DFT results

## diamond cubic Si (Fd-3m), interstitial C next to interstitial H, net spin 0 μB at charge +1 and 1 μB at charge 0
DD-r2SCAN results
remark: such values missed their lab check
relaxation energy (charge +1, from the geometry of charge 0): 0.19 eV
Huang Rhys factor (charge +1, from the geometry of charge 0): 8.8
effective phonon energy (charge +1, along the +1/0 configuration coordinate): 21 meV
relaxation energy (charge 0, from the geometry of charge +1): 0.09 eV
Huang Rhys factor (charge 0, from the geometry of charge +1): 4.3
effective phonon energy (charge 0, along the +1/0 configuration coordinate): 20 meV

## baddeleyite-type hafnium oxide, cobalt replacing hafnium, net spin moment: 2 μB for charge +1, 3 μB for charge 0, metastable defect configuration for charge 0
HSE06 results
remark: the same atoms are lower as another defect; the spin is unsure; a lower electronic state was found; such values missed their lab check
relaxation energy (charge +1, from the geometry of charge 0): 1.04 eV
Huang Rhys factor (charge +1, from the geometry of charge 0): 22
effective phonon energy (charge +1, along the +1/0 configuration coordinate): 41 meV
relaxation energy (charge 0, from the geometry of charge +1): 1.16 eV
Huang Rhys factor (charge 0, from the geometry of charge +1): 26
effective phonon energy (charge 0, along the +1/0 configuration coordinate): 38 meV

## β-silicon nitride, bismuth replacing silicon, net spin moment: 1 μB for charge 0, 0 μB for charge -1, metastable defect configuration for charge -1
r2SCAN results
remark: one charge is never the lowest (negative U); such values missed their lab check
relaxation energy (charge 0, from the geometry of charge -1): 0.68 eV
relaxation energy (charge -1, from the geometry of charge 0): 1.87 eV

## 4H-SiC (P63mc), vacancy of C next to a vacancy of C, on the hexagonal site of C and the quasi-cubic site of C, net spin 1 μB at charge +3 and 0 μB at charge +2
r2SCAN results
remark: the pair isn't bound at some charges; such values missed their lab check
relaxation energy (charge +3, from the geometry of charge +2): 0.60 eV
relaxation energy (charge +2, from the geometry of charge +3): 0.56 eV

## Si2N2O (Cmc21), vacancy of Si, net spin 0 μB at charge 0 and 1 μB at charge -1, in a metastable form at charge -1
r2SCAN results
remark: one charge is never the lowest (negative U); such values missed their lab check
relaxation energy (charge 0, from the geometry of charge -1): 1.03 eV
Huang Rhys factor (charge 0, from the geometry of charge -1): 15
effective phonon energy (charge 0, along the 0/-1 configuration coordinate): 61 meV
relaxation energy (charge -1, from the geometry of charge 0): 1.09 eV
Huang Rhys factor (charge -1, from the geometry of charge 0): 16
effective phonon energy (charge -1, along the 0/-1 configuration coordinate): 61 meV

## GaN (gallium nitride), rhenium replacing gallium, μ_tot(q = +2) = 2 μB, μ_tot(q = +1) = 1 μB
HISS results
remark: such values missed their lab check
relaxation energy (charge +2, from the geometry of charge +1): 0.65 eV
Huang Rhys factor (charge +2, from the geometry of charge +1): 17
effective phonon energy (charge +2, along the +2/+1 configuration coordinate): 34 meV
relaxation energy (charge +1, from the geometry of charge +2): 0.61 eV
Huang Rhys factor (charge +1, from the geometry of charge +2): 16
effective phonon energy (charge +1, along the +2/+1 configuration coordinate): 33 meV

## InGaZnO4 (IGZO) (P2/m), phosphorus replacing oxygen, cation-ordered cell, O site with 3 In + 1 Zn neighbours and average bond length 2.12 Å, M = 1 μB at charge +6, M = 0 μB at charge +5
HISS results
remark: it has rearranged away from the named sites; one charge is never the lowest (negative U); an unsure charge correction; such values missed their lab check
relaxation energy (charge +6, from the geometry of charge +5): 1.13 eV
Huang Rhys factor (charge +6, from the geometry of charge +5): 45
effective phonon energy (charge +6, along the +6/+5 configuration coordinate): 21 meV
relaxation energy (charge +5, from the geometry of charge +6): 1.14 eV
Huang Rhys factor (charge +5, from the geometry of charge +6): 45
effective phonon energy (charge +5, along the +6/+5 configuration coordinate): 22 meV

## Ge (germanium), vacancy, net spin moment: 1 μB for charge -1, 2 μB for charge -2, metastable defect configuration for charge -1
DD-r2SCAN results
remark: the spin is unsure; depends on the cell's size; such values missed their lab check
relaxation energy (charge -1, from the geometry of charge -2): 0.03 eV
Huang Rhys factor (charge -1, from the geometry of charge -2): 3.3
effective phonon energy (charge -1, along the -1/-2 configuration coordinate): 9 meV
relaxation energy (charge -2, from the geometry of charge -1): 0.04 eV
Huang Rhys factor (charge -2, from the geometry of charge -1): 6.1
effective phonon energy (charge -2, along the -1/-2 configuration coordinate): 7 meV

## α-Al2O3 (R-3c), interstitial Au, net spin 0 μB at charge +1 and 1 μB at charge 0, in a metastable form at charge +1
r2SCAN results
remark: one charge is never the lowest (negative U); such values missed their lab check
relaxation energy (charge +1, from the geometry of charge 0): 1.30 eV
Huang Rhys factor (charge +1, from the geometry of charge 0): 41
effective phonon energy (charge +1, along the +1/0 configuration coordinate): 24 meV
relaxation energy (charge 0, from the geometry of charge +1): 1.41 eV
Huang Rhys factor (charge 0, from the geometry of charge +1): 40
effective phonon energy (charge 0, along the +1/0 configuration coordinate): 28 meV

## zinc-blende GaP (F-43m), Au on Ga's site, net spin 3 μB at charge +1 and 2 μB at charge 0
DD-r2SCAN results
remark: the spin is unsure; such values missed their lab check
relaxation energy (charge +1, from the geometry of charge 0): 0.15 eV
Huang Rhys factor (charge +1, from the geometry of charge 0): 10
effective phonon energy (charge +1, along the +1/0 configuration coordinate): 13 meV
relaxation energy (charge 0, from the geometry of charge +1): 0.16 eV
Huang Rhys factor (charge 0, from the geometry of charge +1): 10
effective phonon energy (charge 0, along the +1/0 configuration coordinate): 14 meV

## β-Ga2O3 (C2/m), Pt on Ga's site, on the Ga site with 6 O neighbours at a mean 2.00 Å, net spin 0 μB at charge +1 and 1 μB at charge 0
HISS results
remark: such values missed their lab check
relaxation energy (charge +1, from the geometry of charge 0): 1.73 eV
Huang Rhys factor (charge +1, from the geometry of charge 0): 30
effective phonon energy (charge +1, along the +1/0 configuration coordinate): 55 meV
relaxation energy (charge 0, from the geometry of charge +1): 1.63 eV
Huang Rhys factor (charge 0, from the geometry of charge +1): 35
effective phonon energy (charge 0, along the +1/0 configuration coordinate): 42 meV

## α-quartz silica, oxygen vacancy, μ_tot(q = +2) = 0 μB, μ_tot(q = +1) = 1 μB
DD-r2SCAN results
remark: one charge is never the lowest (negative U); such values missed their lab check
relaxation energy (charge +2, from the geometry of charge +1): 2.43 eV
relaxation energy (charge +1, from the geometry of charge +2): 3.05 eV

## AlN (aluminum nitride), carbon interstitial, μ_tot(q = +4) = 0 μB, μ_tot(q = +3) = 1 μB
HISS results
remark: one charge is never the lowest (negative U); the same atoms are lower as another defect; an unsure charge correction; such values missed their lab check
relaxation energy (charge +4, from the geometry of charge +3): 1.59 eV
Huang Rhys factor (charge +4, from the geometry of charge +3): 21
effective phonon energy (charge +4, along the +4/+3 configuration coordinate): 73 meV
relaxation energy (charge +3, from the geometry of charge +4): 1.36 eV
Huang Rhys factor (charge +3, from the geometry of charge +4): 19
effective phonon energy (charge +3, along the +4/+3 configuration coordinate): 68 meV

## InP (indium phosphide), lithium replacing indium, μ_tot(q = 0) = 0 μB, μ_tot(q = -1) = 1 μB
HSE06 results
remark: from an extrapolated curve; such values missed their lab check
relaxation energy (charge 0, from the geometry of charge -1): 0.88 eV
relaxation energy (charge -1, from the geometry of charge 0): 2.06 eV